Calculations on Mo3VSe7Te in P3m1, No. 156 with rVV10 yield a heat of formation of -0.54 eV atom⁻¹. Calculations on O substituting for F in Fr2NaTlF6 in Fm-3m (16.7% O) with HSE yield a calculated largest gap near EF of 3.146 eV, a calculated occupied-unoccupied gap of 0.255 eV, a net spin magnetic moment per cell of 1 Bohr magnetons and a maximum local spin moment of 0.803 Bohr magnetons.